{"formula": "formation of MoO2Cl* and NH3* from MoO2(NH3)Cl* on the Mo/N-terminated (001) facet of β-phase Mo2N", "xc": "RPBE//rev-vdW-DF2", "remark": "DFT didn't follow the whole path", "activation energy from the adsorbed reactant [eV]": 0.25}